{"formula": "Zr5Al3C7", "sg": "P3m1, No. 156", "case": "spin-orbit: if heavy", "xc": "r2SCAN", "300 K resistivity of 8-nm-wide square nanowires from r2SCAN, corrected for spin-orbit interaction where applicable [micro-ohm cm]": 47.1}
{"formula": "HgBeTe2", "sg": "I-42d, No. 122", "xc": "HSE06+D3", "computed E_g (direct) [eV]": 1.91, "computed band-gap energy (incl. SOC) [eV]": 1.61, "density ρ [g/cm3]": 7.29, "decomposition energy ΔE_d (compound minus competing phases) [meV/atom]": 11}